- IrPt (R-3m): DFT-r2SCAN Debye temperature from elastic constants 339.7 K
- CdGeAs2 (P-4m2): DFT-PBEsol Debye temperature from elastic constants 227.7 K [experiment: CdGeAs2 (chalcopyrite, I-42d): Debye temperature = 241 K (calorimetric, 0 K value, low-temperature specific heat)]
- HfN₄Nb₂W (Pmm2): DFT-PBEsol Debye temperature from elastic constants 622.4 K
- Al5AsSb4 (Imm2): PET-MAD-S 1.6 (machine-learned potential) Debye temperature from elastic constants 292.6 K
- CsKSe (P4₂/mmc): SG4 Debye temperature from elastic constants 120.9 K
- Au₂GaSb (R-3m): DFT-PBEsol Debye temperature from elastic constants 152.4 K
- S₂Sc₃Se (Immm): DFT-PBEsol Debye temperature from elastic constants 448.0 K
- AgAlSeS (Cc): MACE-MPA-0 (machine-learned potential) Debye temperature from elastic constants 231.6 K
- CuLuOTe (P4/nmm): HISS Debye temperature from elastic constants 261.5 K
- BaFSe₂Y (P4/mmm): DFT-PBEsol Debye temperature from elastic constants 283.4 K
- Mg₃STe₃Zn (R3m): DFT-PBEsol Debye temperature from elastic constants 215.0 K
- AlNbPt₂ (P4/mmm): DFT (LDA) Debye temperature from elastic constants 333.4 K
- Mg4TeS2Se (Pmm2): optB88-vdW Debye temperature from elastic constants 274.1 K
- Bi₃Sc₄Te (Cmmm): DFT-PBEsol Debye temperature from elastic constants 245.3 K
- ordered AlAs₀.₂₅P₀.₇₅ (Amm2): PET-OMat-S+D3(BJ) (machine-learned potential) Debye temperature from elastic constants 485.8 K
- RuTaVW (P4mm): DFT-PBEsol Debye temperature from elastic constants 371.2 K